First-principles data

Formula	Symmetry	System	Theory	Remark	Result
yttrium scandium indium nitride (Y₂ScInN₄)	P4mm, tetragonal	-	DFT (LDA)	doubtful: it includes the strain energy of another functional's geometry	enthalpy of formation -1.58 eV/atom
scandium sulfide (Sc₄S)	R3̄m, rhombohedral	under 2 GPa	DFT (r2SCAN)	-	V/N 22.2 Å3/atom
Zr₃Se₄Te₂	P3̄m1, trigonal	-	rev-vdW-DF2	-	near-Fermi-level density of states (DOS, window half-width ≈ 0.2 eV) 0.206 states/eV per atom
Mg-Y-Pd compound Mg₂YPd₃	P4/mmm, tetragonal	-	hybrid DFT (HSE06)	-	enthalpy of formation -0.89 eV/atom
In5AlP6	P3m1	-	DFT (PBEsol)	-	polycrystalline shear wave velocity 2.740 km/s; Debye temperature from elastic constants 313.4 K
Cu₂Ga₂SeTe₃	C2, monoclinic	ε_biax = -1.2% in the (001) plane	DD-r2SCANH	-	calculated smallest direct gap 1.226 eV
Cs₂WO₂S₂	C2/c, monoclinic	(001)-plane biaxial strain: -2.25%, cell clamped out of plane	DD-RSH-CAM+SOC	-	calculated energy gap 4.97 eV
beryllium zinc selenide (BeZnSe₂)	P3m1, trigonal	-3% uniaxial strain parallel to [0001]	hybrid DFT (HSE06)	-	calculated energy gap 3.59 eV